Simulation summary

Ba$_{2}$Al$_{4}$Si$_{3}$As [P$\bar{4}$m2] was studied in PBEsol+D3, where its DOS near E$_{F}$ (about ±0.2 eV) equals 0.328 states/eV per atom.